{"formula": "amorphous Ta2O5 surface with an OH density of 4.7 nm⁻²", "case": "reaction O-H* + MoCl5 → O-MoCl4* + HCl at a full inhibitor layer of trimethoxy(propyl)silane (bound by Si(nPr)(OMe)3 + H* → SiC5H13O2* + CH4O; 1.6 per nm²), less one molecule per cell,, 1.27 nm² cell", "xc": "r2SCAN+rVV10", "remark": "one patch of a glass that a learned potential made; the slab has a lower form", "reacting H-Cl distance at the transition state [Å]": 1.51, "reacting Mo-O distance at the transition state [Å]": 1.87, "reacting O-H distance at the transition state [Å]": 1.25, "reacting Mo-Cl distance at the transition state [Å]": 2.81}